{"compound": "gas-phase dissociative electron attachment e⁻ + Zr(CF3)(OMe)3 → Zr(OMe)3 + CF3⁻", "method": "r²SCAN-D4//ωB97X-D3(BJ)", "remark": "not checked against measurements", "thermochemical threshold at 0 K [eV]": 1.52}
{"compound": "gas-phase ion-pair dissociation e⁻ + MoH(CO) → Mo(CO)⁺ + H⁻ + e⁻", "method": "ωB97M-V//ωB97X-D3(BJ)", "remark": "not checked against measurements", "thermochemical threshold at 0 K [eV]": 8.29}
{"compound": "the gas-phase ion-pair formation e⁻ + VF4 → VF3⁺ + F⁻ + e⁻", "method": "PBE0-D3(BJ)//ωB97X-D3(BJ)", "remark": "not checked against measurements; a structure keeps a stray imaginary mode", "thermochemical threshold at 0 K [eV]": 11.44}
{"compound": "dissociative attachment of a free electron to an isolated TaO molecule producing Ta and O⁻", "method": "B2GP-PLYP-D3(BJ)//ωB97X-D3(BJ)", "remark": "not checked against measurements; includes a large, rough spin-orbit shift; an atom's spin-orbit lowering may be too small", "thermochemical threshold at 0 K [eV]": 6.68}